Simulation summary

Mg3CdTe4 [P-43m], N on Te's site, an ordered alloy by r2SCAN+rVV10 => QTAIM charge of the N atom with the defect in the -1 charge state -2.12 e
trigonal yttrium oxyfluoride, N-on-O substitution by r2SCAN meta-GGA (remark: this charge state isn't settled) => QTAIM charge of the N atom with the defect in the +5 charge state 0.47 e, QTAIM charge of the N atom with the defect in the +4 charge state 0.03 e, QTAIM charge of the N atom with the defect in the +2 charge state -0.66 e, QTAIM charge of the N atom with the defect in the 0 charge state -1.39 e, QTAIM charge of the N atom with the defect in the -1 charge state -1.85 e
Bi3SbTe6 [R-3m], N on Te's site, an ordered alloy, on the 6c site with 3 Bi neighbours at a mean 3.07 Å by r2SCAN+rVV10 => QTAIM charge of the N atom with the defect in the -1 charge state -1.32 e